{"compound": "a shorted capacitor of polar (Pca21) Hf0.5Zr0.5O2 (001) between O-ended IrO2(100) electrodes", "system": "8 cation planes thick, ordered alloy, rutile IrO2 strained to fit the film, abrupt single-domain model, polarization counted from cubic fluorite, with 1/2 O added and 1/2 H added for each outermost cation at its top interface, polarized away from the top interface", "method": "spin-polarized r2SCAN+rVV10 on geometries relaxed without spin", "remark": "not checked against measurements; the reference film became distorted at an interface; includes any change in the interface's reconstruction", "ΔE (stoichiometric to hydroxylated interface, O2 and H2 references, 0 K, uncorrected) [eV per OH added]": -0.85}